Calculated properties

Crystal	Symmetry	Method	Mean electron effective mass [electron masses]
InAl2Sb3	P3m1	LAK	0.07